Computed values

| formula | symmetry | method | remark | directionally averaged hole effective mass (harmonic mean) [m₀] |
|---|---|---|---|---|
| K2P4S7 | C2/c | DFT (r2SCAN) | doubtful | 2.509 |
| ZrO2 | P42/nmc | DFT (r2SCAN) | doubtful | 1.509 |